Computed values

Q: What does DFT-r2SCAN give for YScRhCu (space group F-43m)?
A: The average volume per atom is 18.6 Å3/atom.

Task: estimate the DFT-r2SCAN result for Pr5Tl3 (space group I4/mcm).
Answer: average volume per atom 31.9 Å3/atom

Q: What does DFT-r2SCAN give for ScPuSe2 (space group R-3m)?
A: The average volume per atom is 22.9 Å3/atom.

Task: estimate the DFT-r2SCAN result for PdGaCrO6 (space group P42nm).
Answer: average volume per atom 9.9 Å3/atom

Task: estimate the DFT-r2SCAN result for Ta6VRu5 (space group Cmmm).
Answer: average volume per atom 15.6 Å3/atom

Task: estimate the r2SCAN+rVV10 result for La6ZnSe5 (space group C2/m).
Answer: average volume per atom 28.6 Å3/atom

Task: estimate the DFT-r2SCAN result for Ti2Nb3Pd (space group P-1).
Answer: average volume per atom 17.0 Å3/atom

Q: What does DFT-r2SCAN give for LaFe2Al9 (space group P6/mmm)?
A: The average volume per atom is 17.3 Å3/atom.